β-Si3N4(0001) with 6.0 NH2 and 6.0 NH per nm², etch step (*N)2SiF2 + H(g) → (*N)SiF2• + *NH (H• breaking the Si-N back bond, from the N side; once the site has reacted with 1 HF; the site also has a dative bond to *NH2), 1.50 nm² cell by r²SCAN+rVV10 (remark: its electronic state is in doubt) => zero-point correction to the reaction energy (from the separated reactants to the product) 0.30 eV
otherwise clean 2×1-reconstructed Si(001) under an in-plane strain of −3.0%, reaction SiH3* → SiH2* + H* (decomposition of an adsorbed fragment; the group's H moves to a surface Si atom that is three or more bonds from its site, and its Si atom bonds to a surface Si atom that is two bonds from its site) at the two atoms of one dimer (Si-SiH3 and Si-H), surface cell area 2.22 nm² by r²SCAN+rVV10 (remark: a state with two lone dangling bonds may have a lower, spin-polarized form) => zero-point correction to the reaction energy 0.02 eV
α-Al2O3(0001) with no adsorbates, reaction MoF6 → MoF5* + F* (dissociative adsorption), surface cell area 1.37 nm² by r²SCAN+rVV10 (remark: other bonds change too) => zero-point correction to the reaction energy (from the separated reactants to the product) 0.03 eV
Rh(111) with 4.0×10¹⁴ F/cm² on its terrace, etch step *RhF + *F → RhF2(g) (the Rh is an adatom, and takes F from the terrace), surface unit cell of 0.99 nm² by r²SCAN+rVV10 (remark: its electronic state is in doubt; r2SCAN+rVV10's magnetism here may be an artefact; the open-shell product is less sure) => zero-point correction to the reaction energy (to the separated products) -0.02 eV
amorphous SiO2 surface with 4.1 fluorine atoms per square nanometer, etch step (*O)SiF3 + ClF3(g) → *OClF2 + SiF4(g) (ClF3 breaking the last Si-O back bond; once the site has reacted with 1 HF), reaction site: Si, initial bonds to F: 1.56, 1.57 and 1.57 Å, to O: 1.61 Å, bond broken: 1.61 Å, cell area: 1.45 nm² by r²SCAN+rVV10 (remark: one patch of a glass that a learned potential made; one site of one small amorphous model; other bonds change too; the surface is metastable, as it has a lower form) => zero-point correction to the reaction energy (from the separated reactants to the separated products) 0.00 eV
otherwise H-passivated Si(001)-2×1 surface, reaction BCl3(g) → BCl2* + Cl* (dissociative adsorption) at neighbouring atoms of two dimers in one row (bare Ge and bare Ge), surface cell area 2.36 nm² by r²SCAN+rVV10 => zero-point correction to the reaction energy (from the separated reactants to the product) 0.02 eV
m-HfO2(-111) fluorinated to 18.3 F per nm², ligand transfer F* + HCOOH → HCOO* + HF, which hands HCOO to a top Hf atom (originally bonded to 5 F and 3 O), surface unit cell of 1.31 nm² by r²SCAN+rVV10 (remark: the product has a lower form; the starting site has a lower form; the surface is metastable, as it has a lower form) => zero-point correction to the reaction energy (from the separated reactants to the separated products) -0.05 eV
hydroxylated wurtzite ZnO(0001), with 5.6 bridging OH per nm², reaction O-H* + ZnEt2 → O-ZnEt* + C2H6 (first ligand exchange), 1.08 nm² cell by r²SCAN+rVV10 (remark: other bonds change too; the polar slab has an unscreened field) => zero-point correction to the reaction energy (from the separated reactants to the separated products) 0.01 eV